Computed values

Crystal	Space group	Case	Theory	Result	measured
InBiSb2O8	I-4	-	CHGNet 0.3.0+D3(BJ) (machine-learned potential)	lowest optical phonon at the zone centre (negative if imaginary) -72.52 cm⁻¹	-
Ti2PdAg	Fm-3m	-	PBEsol	lowest optical phonon at the zone centre (negative if imaginary) 65.74 cm⁻¹	-
In7NAs6	R3m	-	PET-OMat-S (machine-learned potential)	lowest optical phonon at the zone centre (negative if imaginary) 24.51 cm⁻¹	-
Sc6Se5	C2/m	-	PET-MAD-S 1.6 (machine-learned potential)	lowest optical phonon at the zone centre (negative if imaginary) 81.11 cm⁻¹	-
SnGaZr4C2	P-6m2	-	SevenNet-l3i5 (machine-learned potential)	lowest optical phonon at the zone centre (negative if imaginary) 59.23 cm⁻¹	-
Ca3Al3Si2NbO14	P321	-	MACE-MPA-0 (machine-learned potential)	lowest optical phonon at the zone centre (negative if imaginary) 67.50 cm⁻¹	-
InCaBr3	Pnma	-	MACE-MPA-0 (machine-learned potential)	lowest optical phonon at the zone centre (negative if imaginary) 15.56 cm⁻¹	-
C10H8Cl2F2N2Pt	P-1	at a pressure of 1 GPa	rVV10	lowest optical phonon at the zone centre (negative if imaginary) 64.93 cm⁻¹	-
Ni5Co4Mn3	Pmm2	-	PET-OMat-S (machine-learned potential)	lowest optical phonon at the zone centre (negative if imaginary) 110.3 cm⁻¹	-
SnMg4Te5	Imm2	-	PET-OMat-S (machine-learned potential)	lowest optical phonon at the zone centre (negative if imaginary) 24.19 cm⁻¹	-
C16H11BrO	P1	-	rVV10	lowest optical phonon at the zone centre (negative if imaginary) 37.87 cm⁻¹	-
GaCdSc	P-6m2	-	MACE-MPA-0 (machine-learned potential)	lowest optical phonon at the zone centre (negative if imaginary) 54.82 cm⁻¹	-
Ta8Pb	I4/mmm	-	PBEsol	lowest optical phonon at the zone centre (negative if imaginary) 58.61 cm⁻¹	-
ZrSnGe2O8	P-42m	-	MACE-MPA-0 (machine-learned potential)	lowest optical phonon at the zone centre (negative if imaginary) -225.3 cm⁻¹	-
ordered AlTe0.5S0.5	P4/mmm	-	PET-OMat-S (machine-learned potential)	lowest optical phonon at the zone centre (negative if imaginary) -175.1 cm⁻¹	-
NaNCO	R3m	(0001)-plane biaxial strain: +2.4%, cell clamped out of plane	PBEsol	lowest optical phonon at the zone centre (negative if imaginary) 103.3 cm⁻¹; mean electronic relative permittivity 2.160; long-wavelength refractive index (mean over directions) 1.470; birefringence (extraordinary less ordinary index) 0.259	unstrained NaNCO (F5_1 type, R3m): refractive index 1.389 (at 589 nm, in the basal plane)
Mg3Mn3Se2Te4	Cm	-	SevenNet-l3i5 (machine-learned potential)	lowest optical phonon at the zone centre (negative if imaginary) 38.93 cm⁻¹	-
C3H6N8	P-1	-	rVV10	lowest optical phonon at the zone centre (negative if imaginary) 51.52 cm⁻¹	-
H8NC3Cl	P21/c	+2.4% strain applied along the [010] axis	r²SCAN+D3(BJ)-ATM	lowest optical phonon at the zone centre (negative if imaginary) 32.31 cm⁻¹; mean electronic relative permittivity 2.476; long-wavelength refractive index (mean over directions) 1.574	-
V5CdC2	Immm	-	PBEsol	lowest optical phonon at the zone centre (negative if imaginary) 152.6 cm⁻¹	-
carbon dioxide	P42/mnm	at a pressure of 6 GPa	HSE06+D3	lowest optical phonon at the zone centre (negative if imaginary) 149.1 cm⁻¹	-
PtPd6	C2/m	-	MACE-MPA-0 (machine-learned potential)	lowest optical phonon at the zone centre (negative if imaginary) 87.35 cm⁻¹	-
ordered GaTe0.5Se0.5	P-6m2	-	rev-vdW-DF2	lowest optical phonon at the zone centre (negative if imaginary) 20.08 cm⁻¹	-
Ru3Cr5	Cmmm	-	PBEsol	lowest optical phonon at the zone centre (negative if imaginary) -105.9 cm⁻¹	-